Relaxed structures from a DFT study of interstitial Si in Al4Sb3As (P-43m)

They can include metastable forms and reference structures, such as a clean host or a free molecule. Learned potentials proposed many of the starting structures, and made any amorphous part.

A periodic cell (Al24As6Sb18Si, charge +2), relaxed in r2SCAN+rVV10:
49
Lattice="-6.0351 -6.0351 6.0351 -6.0351 6.0351 6.0351 -6.0351 0 -12.0703" pbc="T T T"
Sb -9.028 -0.034 -9.05
Al -7.483 1.448 -7.501
As -5.969 0.061 -6.1
Sb -9.049 -3.014 -6.024
Sb -9.034 3.013 -6.029
Al -10.717 -4.693 -4.698
Al -7.377 -1.365 -4.686
Al -10.631 1.435 -4.617
Al -4.569 1.458 -4.596
Si -9.023 -3.063 -3.056
Sb -3.02 -0.024 -3.053
Sb -12.046 -3.016 -3.046
Sb -6.04 -3.019 -3.018
Sb -15.064 -0.019 -2.995
Sb -9.033 -0.023 -3.035
Sb -12.054 3.015 -3.031
Al -13.495 1.446 -1.456
Al -10.614 4.582 -1.464
Al -10.674 -1.387 -1.392
Al -4.585 -1.418 -1.43
Al -7.448 1.434 -1.439
Sb -9.019 -3.009 -0.023
As -12.087 0.043 0.027
As -6.008 0.016 0.004
Sb -9.045 3.014 -0.027
Al -13.485 -1.456 1.428
Al -7.429 -1.424 1.441
Al -10.597 1.441 1.437
Al -4.558 1.432 1.463
Al -7.469 4.537 1.46
Sb -12.059 -3.019 3.011
Sb -6.026 -3.037 3.017
Sb -15.067 0.021 3
Sb -9.056 -0.03 3.002
Sb -6.025 2.976 3.012
Al -7.496 -4.61 4.557
Al -10.577 -1.498 4.599
Al -4.617 -1.424 4.589
Al -7.496 1.438 4.562
Al -4.578 4.538 4.561
Al -13.403 1.345 4.683
As -6.044 0.019 6.017
Sb -9.081 2.985 6.005
As -6.089 5.947 5.961
Sb -9.012 -3.052 6.056
As -11.996 -0.085 6.095
Al -7.469 -1.415 7.448
Al -10.594 1.428 7.506
Al -7.509 4.536 7.457

A periodic cell (Al24As6Sb18Si, charge +4), relaxed in r2SCAN+rVV10 with forces of up to 0.14 eV/Å left:
49
Lattice="-6.0351 -6.0351 6.0351 -6.0351 6.0351 6.0351 -6.0351 0 -12.0703" pbc="T T T"
Al -7.573 1.38 -7.477
Sb -9.211 -3.077 -6.077
Sb -9.143 2.997 -6.094
As -6.125 -0.006 -6.009
Si -10.771 -4.585 -4.585
Al -10.687 1.439 -4.614
Al -4.677 1.446 -4.558
Al -7.563 -1.435 -4.547
Sb -12.192 -3.057 -3.041
Sb -5.963 -2.976 -2.986
Sb -9.126 0.03 -3.014
Sb -3.074 0.008 -3.029
Sb -12.125 3.037 -3.045
Sb -6.088 3.047 -2.998
Al -13.591 1.396 -1.579
Al -10.599 -1.543 -1.528
Al -7.499 1.431 -1.464
Al -7.539 -4.545 -1.409
Al -4.524 -1.305 -1.291
Al -10.787 4.502 -1.332
Sb -9.125 -3.024 0.042
As -12.122 0.004 -0.006
As -6.114 0.022 0.039
As -0.061 0.032 0.027
Sb -9.025 3.059 -0.048
Al -13.594 -1.564 1.397
Al -10.502 1.455 1.421
Al -7.517 -1.462 1.457
Al -1.525 -1.437 1.456
Al -13.52 1.501 1.503
Al -4.676 1.478 1.486
Al -7.516 4.623 1.452
Sb -6.104 -3.07 3.023
Sb -15.241 -0.027 2.976
Sb -9.077 -0.035 3.033
Sb -3.093 -0.015 3.011
Sb -6.11 3.061 3.035
Al -4.787 -1.348 4.502
Al -7.58 -4.556 4.612
Al -10.684 -1.425 4.597
Al -7.535 1.466 4.564
Al -4.653 4.612 4.59
Sb -9.165 -3.026 6.035
As -12.137 0.012 6.008
As -6.124 0.02 6.048
Sb -9.09 2.998 6.042
Al -7.565 -1.471 7.408
Al -10.685 1.45 7.461
Sb -9.131 -0.059 9.001

A periodic cell (Al24As6Sb18Si), relaxed in r2SCAN+rVV10:
49
Lattice="-6.0351 -6.0351 6.0351 -6.0351 6.0351 6.0351 -6.0351 0 -12.0703" pbc="T T T"
Al -7.477 1.488 -7.516
Al -10.673 -1.474 -7.423
As -6.044 0.008 -6.11
Sb -9.051 -3.058 -6.036
As -12.059 0.01 -5.967
Sb -9.051 3.061 -6.04
Al -10.781 -4.709 -4.71
Al -4.609 1.439 -4.653
Al -7.426 -1.473 -4.649
Al -10.616 1.485 -4.564
Al -13.507 -1.452 -4.54
Sb -8.96 0.017 -3.099
Sb -3.088 -0.021 -3.065
Sb -12.006 -3.018 -3.031
Sb -15.088 -0.003 -2.973
Sb -12.119 3.023 -3.017
Al -10.438 -1.482 -1.511
Al -7.433 1.458 -1.477
Al -10.62 4.587 -1.499
Al -4.604 -1.469 -1.444
Al -13.351 1.337 -1.34
Sb -8.964 3.091 -0.057
Sb -8.978 -3.082 -0.023
Si -15.086 -0.028 -0.01
As -11.686 0.01 -0.01
As -6.032 -0.001 -0.001
As -0.39 0.011 0.003
Al -13.331 -1.339 1.33
Al -7.46 -1.469 1.44
Al -1.628 -1.485 1.505
Al -10.403 1.502 1.458
Al -4.628 1.455 1.477
Al -7.453 4.625 1.452
Sb -12.041 -3.001 2.974
Sb -15.081 0.001 2.967
Sb -12.017 2.995 2.955
Sb -6.085 -3.041 3.075
Sb -8.98 -0.021 3.057
Sb -3.101 0.014 3.096
Sb -6.058 3.036 3.056
Al -13.461 1.43 4.525
Al -7.703 -4.53 4.569
Al -10.644 -1.411 4.579
Al -7.459 1.442 4.646
Al -4.776 4.7 4.704
As -12.068 0.018 6.032
Sb -9.136 -2.943 6.093
Sb -9.126 2.95 6.054
Al -10.676 1.424 7.543

A periodic cell (Al24As6Sb18Si, atomic moments summing to 0.6 μB), relaxed in r2SCAN+rVV10:
49
Lattice="-6.0351 -6.0351 6.0351 -6.0351 6.0351 6.0351 -6.0351 0 -12.0703" pbc="T T T"
Al -7.506 1.441 -7.47
Al -10.621 4.562 -7.481
Sb -9.06 -3.003 -6.162
As -6.05 0.016 -6.023
Sb -9.044 3.023 -6.007
Al -10.687 -4.534 -4.663
Al -7.469 -1.533 -4.595
Al -10.617 1.431 -4.584
Al -4.607 1.433 -4.555
Al -13.51 4.576 -4.582
Si -9.057 -3.226 -3.01
Sb -12.194 -2.998 -3.048
Sb -9.052 -0.05 -3.014
Sb -2.995 0.003 -3.024
Sb -12.038 3.024 -3.013
Sb -6.065 3.023 -3.019
Al -13.494 1.432 -1.478
Al -10.636 -1.534 -1.435
Al -4.526 -1.412 -1.41
Al -7.484 1.43 -1.445
Al -10.645 4.621 -1.422
As -12.052 0.017 -0.007
As -6.027 0.009 0.009
Sb -9.056 3.022 -0.023
Sb -9.041 -3.001 0.131
Al -13.492 -1.409 1.427
Al -10.597 1.442 1.439
Al -4.579 1.47 1.437
Al -7.461 -1.405 1.507
Al -7.479 4.561 1.452
Sb -6.033 -3.014 3.019
Sb -15.089 0.017 3.023
Sb -9.059 0.02 3.048
Sb -3.009 0.017 2.991
Sb -6.033 3.007 3.022
Sb -11.946 3.037 3.051
Al -4.605 -1.409 4.531
Al -7.476 -4.585 4.577
Al -10.629 -1.459 4.584
Al -7.486 1.468 4.603
Al -13.45 1.502 4.666
Sb -9.053 -3.02 6.005
As -6.037 0.007 6.03
As -6.051 6.003 6.009
As -12.052 -0.032 6.065
Sb -9.05 3.016 6.065
Al -7.541 -1.411 7.445
Al -10.626 1.45 7.495
Sb -9.072 0.003 9.063

A periodic cell (Al24As6Sb18Si, charge -2), relaxed in r2SCAN+rVV10 with forces of up to 0.23 eV/Å left:
49
Lattice="-6.0351 -6.0351 6.0351 -6.0351 6.0351 6.0351 -6.0351 0 -12.0703" pbc="T T T"
Sb -8.975 -0.022 -9.125
Al -10.541 -1.399 -7.478
Al -7.434 1.367 -7.501
Al -10.644 4.598 -7.361
As -6.008 -0.071 -6.109
Sb -8.975 2.92 -6.065
Sb -8.966 -2.962 -6.018
As -12.025 -0.013 -6.007
Si -11.239 5.617 -5.227
Al -4.697 1.492 -4.72
Al -7.408 -1.436 -4.559
Al -10.586 1.455 -4.556
Al -13.346 4.591 -4.596
Al -13.506 -1.401 -4.534
Al -10.446 -4.393 -4.387
Sb -3.151 0.088 -3.192
Sb -9.015 -0.005 -2.997
Sb -12.066 -2.943 -2.925
Sb -15.086 -0.02 -2.901
Sb -12.081 2.897 -2.913
Al -10.561 4.522 -1.472
Al -10.598 -1.4 -1.387
Al -4.448 -1.447 -1.439
Al -7.442 1.442 -1.438
Al -13.466 1.362 -1.32
As -5.978 -0.018 -0.053
Sb -9.016 -2.99 0.015
Sb -8.996 2.994 0.038
As -12.038 -0.045 0.135
Al -7.431 -1.399 1.432
Al -4.565 1.401 1.419
Al -13.567 -1.48 1.495
Al -10.584 1.452 1.501
Al -7.458 4.575 1.54
Sb -12.062 -3.01 3.034
Sb -5.959 -2.927 2.982
Sb -5.952 2.96 3.027
Sb -9.012 -0.005 3.053
Sb -12.006 3.024 3.075
Sb -14.969 0.057 3.153
Al -7.696 -4.342 4.33
Al -10.624 -1.419 4.623
Al -7.436 1.443 4.617
Al -13.405 1.456 4.707
As -6.941 5.637 5.113
Sb -9.067 -2.948 6.081
As -12.029 -0.022 6.142
Sb -8.999 2.969 6.115
Al -10.569 1.408 7.547

A periodic cell (Al24As6Sb18Si, charge -1, atomic moments summing to 0.4 μB), relaxed in r2SCAN+rVV10 with forces of up to 0.21 eV/Å left:
49
Lattice="-6.0351 -6.0351 6.0351 -6.0351 6.0351 6.0351 -6.0351 0 -12.0703" pbc="T T T"
Sb -8.982 -0.029 -9.113
Al -10.552 -1.411 -7.47
Al -7.457 1.399 -7.504
Al -10.625 4.531 -7.417
As -6.025 -0.036 -6.098
Sb -8.962 -2.964 -6.024
As -12.029 -0.008 -6.01
Sb -8.989 2.954 -6.02
Si -11.283 5.631 -5.22
Al -4.684 1.498 -4.709
Al -7.409 -1.432 -4.564
Al -10.594 1.441 -4.551
Al -13.385 4.497 -4.556
Al -13.495 -1.419 -4.547
Al -10.405 -4.388 -4.366
Sb -3.148 0.076 -3.185
Sb -9.013 -0.009 -3.002
Sb -12.06 -2.95 -2.93
Sb -15.073 -0.027 -2.915
Sb -12.058 2.891 -2.894
Al -10.57 4.556 -1.455
Al -10.59 -1.404 -1.389
Al -4.485 -1.438 -1.446
Al -7.453 1.452 -1.444
Al -13.471 1.357 -1.321
As -5.993 -0.004 -0.052
Sb -9.012 -2.986 0.02
Sb -9.012 3.003 0.031
As -12.029 -0.037 0.127
Al -7.435 -1.395 1.43
Al -4.556 1.397 1.41
Al -13.538 -1.453 1.515
Al -10.58 1.453 1.501
Al -7.466 4.576 1.514
Sb -12.054 -3.01 3.039
Sb -5.951 -2.926 2.968
Sb -5.975 2.946 3.003
Sb -9.013 -0.007 3.052
Sb -12.011 3.026 3.064
Sb -14.952 0.061 3.177
Al -7.696 -4.332 4.297
Al -10.618 -1.425 4.621
Al -7.441 1.441 4.614
Al -13.392 1.47 4.717
As -6.88 5.654 5.151
Sb -9.057 -2.964 6.071
As -12.022 -0.022 6.137
Sb -9.022 2.969 6.09
Al -10.569 1.406 7.545

A periodic cell (Al24As6Sb18Si, charge +1, atomic moments summing to 0.3 μB), relaxed in r2SCAN+rVV10 with forces of up to 0.18 eV/Å left:
49
Lattice="-6.0351 -6.0351 6.0351 -6.0351 6.0351 6.0351 -6.0351 0 -12.0703" pbc="T T T"
Sb -9.029 -0.017 -9.062
Al -7.492 1.443 -7.492
As -5.991 0.044 -6.081
Sb -9.048 -3.003 -6.048
Sb -9.043 3.011 -6.022
Al -10.723 -4.621 -4.667
Al -7.393 -1.406 -4.643
Al -10.629 1.428 -4.599
Al -4.566 1.446 -4.598
Sb -2.991 -0.005 -3.055
Si -9.041 -3.225 -3.027
Sb -12.12 -2.997 -3.039
Sb -15.093 -0.003 -2.997
Sb -9.036 -0.034 -3.032
Sb -12.057 3.012 -3.021
Al -13.509 1.443 -1.455
Al -7.453 1.427 -1.453
Al -10.674 -1.412 -1.419
Al -4.537 -1.417 -1.436
Al -10.629 4.585 -1.445
Sb -9.026 -3.004 -0.002
As -12.078 0.039 0.019
As -6.003 0.008 -0.01
Sb -9.037 3.012 -0.03
Al -13.477 -1.451 1.419
Al -7.436 -1.422 1.444
Al -10.587 1.442 1.437
Al -4.557 1.442 1.445
Al -7.461 4.54 1.449
Sb -12.059 -3.025 3.003
Sb -6.022 -3.027 3.009
Sb -15.073 -0.008 3.003
Sb -9.05 -0.018 3.009
Sb -11.998 3.038 3.018
Sb -6.021 2.977 3.009
Al -7.47 -4.602 4.561
Al -10.585 -1.494 4.583
Al -4.604 -1.426 4.574
Al -13.392 1.413 4.643
Al -7.486 1.442 4.571
Al -4.583 4.539 4.57
Sb -9.018 -3.048 6.025
As -6.041 0.007 6.024
Sb -9.062 2.986 6.026
As -6.069 5.96 5.985
As -12.013 -0.076 6.066
Al -7.509 -1.412 7.452
Al -10.612 1.434 7.49
Al -7.495 4.542 7.468

A periodic cell (Al24As6Sb18Si, charge +3, atomic moments summing to 0.4 μB), relaxed in r2SCAN+rVV10 with forces of up to 0.14 eV/Å left:
49
Lattice="-6.0351 -6.0351 6.0351 -6.0351 6.0351 6.0351 -6.0351 0 -12.0703" pbc="T T T"
Al -7.56 1.402 -7.492
Sb -9.205 -3.03 -6.088
Sb -9.136 2.995 -6.089
As -6.117 0.027 -6.009
Si -10.741 -4.6 -4.6
Al -7.546 -1.426 -4.571
Al -10.682 1.437 -4.607
Al -4.651 1.455 -4.566
Sb -12.164 -3.057 -3.065
Sb -5.97 -2.955 -2.965
Sb -9.119 0.017 -3.02
Sb -3.065 0.008 -3.024
Sb -12.131 3.016 -3.038
Sb -6.084 3.031 -3.003
Al -13.601 1.407 -1.551
Al -10.601 -1.554 -1.531
Al -7.519 1.441 -1.461
Al -10.8 4.528 -1.354
Al -4.553 -1.299 -1.305
Sb -9.104 -3.04 0.013
As -12.118 -0.024 -0.025
As -6.121 0.041 0.044
As -0.064 0.022 0.022
Sb -9.058 3.06 -0.045
Al -13.593 -1.557 1.411
Al -7.531 -1.456 1.446
Al -10.544 1.457 1.428
Al -1.522 -1.443 1.462
Al -13.53 1.502 1.502
Al -4.664 1.474 1.491
Al -7.524 4.607 1.452
Sb -6.104 -3.046 3.008
Sb -15.235 -0.058 3.001
Sb -9.093 -0.034 3.029
Sb -3.094 -0.023 3.026
Sb -6.113 3.048 3.037
Al -4.79 -1.36 4.532
Al -7.562 -4.556 4.599
Al -10.686 -1.437 4.6
Al -13.555 1.449 4.616
Al -7.558 1.473 4.569
Al -4.658 4.602 4.593
Sb -9.15 -3.031 6.034
As -12.122 -0.003 6.032
As -6.138 0.039 6.046
Sb -9.107 3.021 6.042
Al -7.561 -1.465 7.416
Al -10.675 1.45 7.472
Sb -9.131 -0.059 9.016

A periodic cell (Al24As6Sb18Si, charge +1, atomic moments summing to 0.4 μB), relaxed in r2SCAN+rVV10:
49
Lattice="-6.0351 -6.0351 6.0351 -6.0351 6.0351 6.0351 -6.0351 0 -12.0703" pbc="T T T"
Al -7.483 -1.419 -10.614
Sb -9.052 0.013 -9.039
Al -7.487 1.52 -7.566
Al -10.622 -1.418 -7.467
As -6.025 0.046 -6.201
Sb -9.041 3.052 -6.068
As -12.067 -6 -6.002
Sb -9.044 -2.995 -6.049
Al -7.454 -1.39 -4.676
Al -4.58 1.476 -4.698
Al -10.604 -4.55 -4.586
Al -13.505 -1.39 -4.583
Al -10.622 1.5 -4.641
Sb -6.038 -2.976 -3.002
Sb -12.033 -2.948 -3.04
Sb -15.087 0.026 -3.005
Sb -9.053 0.066 -3.027
Si -6.033 0.127 -3.007
Sb -3.019 0.056 -2.98
Sb -12.071 3.015 -3.043
Al -10.61 4.61 -1.544
Al -16.665 -1.389 -1.426
Al -10.606 -1.407 -1.437
Al -13.509 1.468 -1.45
Al -4.625 -1.383 -1.33
Al -7.493 1.48 -1.301
Sb -9.016 -2.94 0.011
As -12.052 0.036 0.006
Sb -9.097 3.096 0.019
As -6.053 0.047 0.199
Al -13.52 -1.422 1.412
Al -10.619 1.478 1.455
Al -7.496 4.623 1.462
Al -7.497 -1.43 1.573
Al -4.58 1.519 1.556
Sb -12.073 -2.975 3.036
Sb -15.048 0.042 2.998
Sb -6.037 -3.022 3.073
Sb -9.094 0.04 3.065
Sb -6.067 3.086 3.066
Al -13.525 1.479 4.611
Al -7.502 1.489 4.61
Al -7.488 -4.541 4.665
Al -10.62 -1.418 4.657
As -6.039 0.036 6.024
Sb -9.061 -2.982 6.094
As -12.087 0.04 6.06
Sb -9.064 3.045 6.071
Al -10.63 1.474 7.514

A periodic cell (Al24As6Sb18Si), relaxed in r2SCAN+rVV10 with forces of up to 0.14 eV/Å left:
49
Lattice="-6.0351 -6.0351 6.0351 -6.0351 6.0351 6.0351 -6.0351 0 -12.0703" pbc="T T T"
As -6.088 -0.018 -11.722
Al -7.564 -1.515 -10.451
Al -7.555 1.441 -7.481
Al -10.76 4.665 -7.299
As -6.075 -0.018 -6.098
Sb -9.124 -3.056 -5.984
Sb -9.124 2.998 -6.022
Al -4.577 1.396 -4.693
Al -7.51 -1.437 -4.639
Al -10.674 1.41 -4.574
Al -10.66 -4.555 -4.412
Sb -6.006 -2.959 -3.102
Sb -3.001 -0.018 -3.073
Sb -6.033 2.912 -3.102
Sb -9.075 -0.031 -3.027
Sb -12.152 -2.959 -2.949
Sb -12.123 2.909 -2.944
Al -4.556 -1.462 -1.46
Al -7.481 1.407 -1.472
Al -10.644 -1.433 -1.417
Al -13.581 1.391 -1.359
Al -10.651 4.534 -1.448
Sb -9.034 -3.054 -0.07
As -12.081 -0.018 0.045
As -6.018 -0.024 -0.025
Sb -9.034 2.995 -0.026
Al -7.392 4.665 1.247
Al -13.536 -1.502 1.433
Al -7.458 -1.499 1.385
Al -10.603 1.44 1.432
Al -4.605 1.46 1.412
Sb -8.985 -0.011 2.95
Sb -6.058 -3.083 3.01
Sb -15.109 -0.069 3.012
Sb -6.066 3.035 3.007
Sb -3.131 -0.007 3.064
Al -10.583 -1.516 4.4
Al -13.524 1.479 4.403
Al -4.657 -1.495 4.631
Al -7.514 1.459 4.603
Al -7.411 -4.726 4.713
As -12.061 -0.019 5.677
Sb -9.069 -3.041 5.97
As -6.096 -0.018 6.041
Sb -9.081 3.002 6.08
Al -10.733 1.311 7.345
Al -7.554 -1.47 7.467
Si -12.089 -0.076 9.047
Sb -9.11 -0.029 9.083

A periodic cell (Al24As6Sb18Si), relaxed in r2SCAN+rVV10 with forces of up to 0.11 eV/Å left:
49
Lattice="-6.0351 -6.0351 6.0351 -6.0351 6.0351 6.0351 -6.0351 0 -12.0703" pbc="T T T"
Sb -9.047 -0.024 -9.006
Al -7.518 1.582 -7.552
Al -10.627 -1.43 -7.425
As -5.949 0.362 -6.107
Sb -9.148 -3.119 -5.974
Sb -9.114 3 -6.015
Al -7.365 -1.098 -4.706
Al -10.666 -4.754 -4.56
Al -10.659 1.43 -4.557
Sb -12.062 -3.038 -3.133
Sb -15.1 -0.046 -2.987
Sb -9.072 -0.029 -3.005
Sb -3.045 -0.01 -3.021
Sb -12.124 2.975 -2.972
Sb -6.12 -3.083 -2.925
Sb -6.063 2.998 -2.938
Al -10.555 -1.649 -1.496
Al -4.629 -1.427 -1.448
Al -13.486 1.306 -1.356
Al -7.519 1.416 -1.403
Al -10.774 4.562 -1.297
Sb -8.918 -3.033 0.017
As -12.029 -0.287 -0.046
As -6.037 0.003 0.04
Sb -9.116 2.963 0.059
Si -12.481 2.959 0.41
Al -10.736 1.309 1.423
Al -10.55 -4.443 1.498
Al -13.54 -1.542 1.476
Al -7.444 -1.438 1.504
Al -4.59 1.421 1.498
Al -7.518 4.531 1.484
Sb -9.099 -0.048 3.039
Sb -6.073 2.971 3.042
Sb -6.034 -3.04 3.097
Sb -15.132 -0.125 3.07
Al -7.512 -4.634 4.622
Al -10.632 -1.489 4.649
Al -13.542 1.295 4.631
Al -7.553 1.432 4.593
Al -4.634 4.55 4.592
As -6.078 0.022 6.037
Sb -9.139 2.989 6.042
As -6.1 5.94 6.043
Sb -9.062 -3.061 6.072
As -12.074 -0.071 6.108
Al -7.5 -1.436 7.459
Al -10.652 1.411 7.541
Al -7.547 4.518 7.505

A periodic cell (Al24As6Sb18Si, atomic moments summing to 0.8 μB), relaxed in r2SCAN+rVV10:
49
Lattice="-6.0351 -6.0351 6.0351 -6.0351 6.0351 6.0351 -6.0351 0 -12.0703" pbc="T T T"
As -6.056 -0.012 -11.947
Al -7.515 -1.48 -10.581
Al -7.532 1.416 -7.523
As -6.096 -0.028 -6.092
Sb -9.069 -3.06 -6.04
Sb -9.063 2.975 -6.027
Al -13.487 -1.483 -4.615
Al -7.511 -1.462 -4.617
Al -10.643 1.415 -4.586
Al -4.711 1.447 -4.648
Al -10.635 -4.588 -4.535
Sb -3.21 -0.002 -3.056
Sb -12.093 -3.028 -2.998
Sb -14.946 -0.01 -3.001
Sb -9.078 -0.037 -3.025
Sb -12.066 3.003 -3.016
Sb -6.088 3.004 -3.033
Al -7.513 1.416 -1.462
Al -10.638 4.579 -1.457
Al -10.641 -1.465 -1.435
Al -4.659 -1.484 -1.442
Al -16.615 -1.413 -1.4
Al -13.449 1.445 -1.41
Sb -9.083 -3.06 -0.011
As -12.061 -0.028 0.032
As -6.079 -0.022 0.003
Sb -9.088 2.979 -0.019
Al -13.549 -1.455 1.441
Al -7.514 -1.49 1.431
Al -4.607 1.44 1.401
Al -7.566 4.628 1.387
Al -10.627 1.419 1.466
Sb -6.06 -3.064 3.009
Sb -15.11 -0.022 3.012
Sb -9.034 -0.017 3.013
Sb -3.085 -0.019 2.996
Sb -12.098 3.007 2.982
Sb -6.059 2.989 3.01
Al -10.631 -1.479 4.526
Al -13.549 1.444 4.524
Al -7.543 -4.694 4.583
Al -4.601 -1.492 4.585
Al -7.51 1.435 4.613
As -12.091 -0.014 5.903
Sb -9.062 -3.026 6.011
As -6.034 -0.021 6.01
Sb -9.085 3.009 6.042
Al -10.61 1.345 7.471
Si -12.097 -0.149 9.063

A periodic cell (Al24As6Sb18Si, charge -1, atomic moments summing to 0.4 μB), relaxed in r2SCAN+rVV10 with forces of up to 0.31 eV/Å left:
49
Lattice="-6.0351 -6.0351 6.0351 -6.0351 6.0351 6.0351 -6.0351 0 -12.0703" pbc="T T T"
Al -7.427 -1.377 -10.646
Sb -8.991 -0.004 -8.999
Al -7.394 1.451 -7.465
Al -10.577 -1.437 -7.424
Sb -8.989 -3.009 -6.019
As -5.989 -0.006 -5.985
Sb -8.951 3.007 -5.987
As -11.996 -0.024 -5.927
Al -10.546 -4.681 -4.658
Al -10.524 1.433 -4.554
Al -13.457 -1.461 -4.482
Al -7.449 -1.428 -4.54
Al -4.576 1.438 -4.503
Sb -11.936 -3.126 -3.063
Sb -11.937 3.149 -3.108
Sb -2.98 -0.008 -2.973
Sb -6.036 -2.942 -2.888
Sb -9.007 -0.003 -2.928
Sb -6 2.853 -2.787
Al -13.652 1.704 -1.807
Al -16.54 -1.442 -1.446
Al -10.625 -1.446 -1.427
Al -4.558 -1.4 -1.354
Al -10.551 4.629 -1.404
Al -7.451 1.339 -1.259
As -12.886 -0.437 -1.097
Sb -9.057 -3.026 0.07
Sb -8.986 3.057 0.056
As -5.998 -0.05 0.173
Si -11.492 -0.326 0.793
Al -4.537 1.448 1.53
Al -7.419 4.595 1.507
Al -13.36 -1.592 1.621
Al -7.513 -1.453 1.562
Al -10.449 1.627 1.697
Sb -15.017 -0.033 3.001
Sb -6.013 -2.998 3.069
Sb -5.975 3.012 3.087
Sb -8.96 0.048 3.199
Al -7.455 -4.572 4.608
Al -13.548 1.446 4.61
Al -10.583 -1.471 4.651
Al -7.369 1.452 4.726
As -12.102 -0.008 6.007
Sb -8.997 -3.027 6.11
Sb -9.008 3.045 6.073
Al -10.735 1.512 7.379
Sb -9.188 0.075 8.878
As -12.019 -0.011 12

A periodic cell (Al24As6Sb18Si, charge -2), relaxed in r2SCAN+rVV10 with forces of up to 0.18 eV/Å left:
49
Lattice="-6.0351 -6.0351 6.0351 -6.0351 6.0351 6.0351 -6.0351 0 -12.0703" pbc="T T T"
Al -10.582 -1.391 -7.494
Al -7.469 1.379 -7.543
Al -10.674 4.597 -7.365
As -6.05 -0.06 -6.147
Sb -8.993 2.928 -6.084
Sb -8.998 -2.956 -6.042
As -12.058 -0.004 -6.025
Si -11.363 5.661 -5.294
Al -4.74 1.51 -4.768
Al -13.539 -1.392 -4.553
Al -7.432 -1.433 -4.585
Al -10.605 1.458 -4.585
Al -13.387 4.562 -4.577
Al -10.471 -4.403 -4.416
Sb -3.202 0.107 -3.243
Sb -5.99 -2.996 -2.979
Sb -12.088 -2.936 -2.956
Sb -9.036 0.001 -3.026
Sb -15.121 -0.015 -2.917
Sb -12.089 2.892 -2.926
Al -4.462 -1.418 -1.46
Al -7.471 1.456 -1.466
Al -10.584 4.533 -1.488
Al -10.627 -1.387 -1.417
Al -13.497 1.368 -1.345
As -6.006 0.002 -0.079
Sb -9.045 -2.975 -0.018
Sb -9.018 3.006 0.021
As -12.065 -0.032 0.109
Al -7.456 -1.384 1.4
Al -4.599 1.419 1.4
Al -13.585 -1.473 1.471
Al -10.61 1.464 1.478
Al -7.484 4.598 1.524
Sb -2.986 -0.018 2.926
Sb -12.085 -2.998 3.01
Sb -5.994 -2.911 2.956
Sb -9.04 0.001 3.028
Sb -5.988 2.976 3.014
Sb -14.997 0.057 3.123
Al -7.758 -4.315 4.278
Al -10.658 -1.4 4.603
Al -7.468 1.45 4.597
Al -13.438 1.471 4.671
As -7.008 5.669 5.051
Sb -9.103 -2.931 6.058
As -12.064 -0.002 6.116
Sb -9.029 2.98 6.095
Al -10.603 1.418 7.531

A periodic cell (Al24As6Sb18Si, charge +1, atomic moments summing to 0.4 μB), relaxed in r2SCAN+rVV10:
49
Lattice="-6.0351 -6.0351 6.0351 -6.0351 6.0351 6.0351 -6.0351 0 -12.0703" pbc="T T T"
As -6.073 -0.009 -11.905
Al -7.523 -1.482 -10.526
Al -7.519 1.416 -7.484
Al -10.661 4.569 -7.347
As -6.06 -0.024 -6.064
Sb -9.099 -3.043 -5.996
Sb -9.072 2.955 -5.996
Al -4.597 1.433 -4.667
Al -7.5 -1.451 -4.615
Al -10.668 1.4 -4.569
Al -10.648 -4.576 -4.493
Sb -3.033 -0.018 -3.056
Sb -6.049 2.95 -3.066
Sb -12.131 -3.005 -2.982
Sb -9.076 -0.041 -3.025
Sb -12.108 2.949 -2.982
Al -4.595 -1.473 -1.459
Al -7.485 1.399 -1.476
Al -10.652 4.555 -1.452
Al -10.654 -1.45 -1.438
Al -13.56 1.429 -1.385
Sb -9.057 -3.041 -0.055
Sb -9.078 2.958 -0.052
As -12.095 -0.023 0.012
As -6.037 -0.027 -0.015
Al -7.49 4.572 1.3
Al -13.534 -1.479 1.437
Al -7.494 -1.486 1.395
Al -10.636 1.419 1.43
Al -4.596 1.424 1.413
Sb -6.058 -3.053 3.008
Sb -15.11 -0.051 3.011
Sb -9.026 -0.013 2.971
Sb -3.091 -0.018 3.042
Sb -12.062 3.029 2.965
Sb -6.057 3 3.006
Al -10.627 -1.479 4.473
Al -13.539 1.459 4.483
Al -4.624 -1.485 4.625
Al -7.515 1.427 4.599
Al -7.502 -4.624 4.674
As -12.078 -0.008 5.859
Sb -9.105 -3.004 6.013
As -6.079 -0.022 6.034
Sb -9.046 3.033 6.034
Al -10.643 1.412 7.379
Al -7.52 -1.476 7.471
Si -12.093 -0.074 9.048
Sb -9.087 -0.026 9.073

A periodic cell (Al24As6Sb18Si, charge +2), relaxed in r2SCAN+rVV10 with forces of up to 0.18 eV/Å left:
49
Lattice="-6.0351 -6.0351 6.0351 -6.0351 6.0351 6.0351 -6.0351 0 -12.0703" pbc="T T T"
Al -7.419 1.347 -7.421
Sb -9.067 -3.048 -6.073
Sb -9.053 3.012 -6.057
As -6.003 -0.095 -6.006
Al -10.625 -4.601 -4.595
Al -7.492 -1.512 -4.594
Al -10.637 1.439 -4.599
Al -4.594 1.41 -4.595
Sb -9.073 -0.037 -3.065
Sb -12.092 -3.034 -3.011
Sb -3.038 -0.035 -3.012
Sb -12.102 2.99 -3.03
Sb -6.046 2.981 -3.035
Al -4.607 -1.52 -1.483
Al -7.515 1.411 -1.491
Al -10.629 -1.441 -1.443
Al -13.505 1.402 -1.435
Al -10.615 4.515 -1.447
As -6.112 -0.101 -0.084
Sb -9.092 -3.065 -0.035
As -12.061 -0.014 -0.004
As -0.068 0.032 0.046
Sb -9.038 2.967 0.007
Al -4.702 1.334 1.33
Al -7.521 -1.517 1.415
Al -13.494 -1.441 1.434
Al -7.505 4.611 1.397
Al -10.616 1.418 1.451
Sb -6.05 -3.052 3
Sb -15.124 -0.052 2.992
Sb -9.044 -0.046 3.003
Sb -3.045 0.014 2.993
Sb -12.088 2.958 2.998
Sb -6.048 3.01 2.987
Si -3.111 3.045 2.978
Al -13.563 1.42 4.545
Al -7.502 -4.616 4.571
Al -4.598 -1.485 4.555
Al -10.671 -1.441 4.565
Al -7.499 1.409 4.576
Al -4.69 4.641 4.673
Sb -9.078 -3.021 6.032
As -12.107 -0.006 5.994
As -5.989 0.022 5.972
Sb -9.064 2.979 6.029
Al -7.393 -1.409 7.391
Al -10.67 1.406 7.438
Al -7.509 4.553 7.473
Sb -9.071 -0.049 9.031
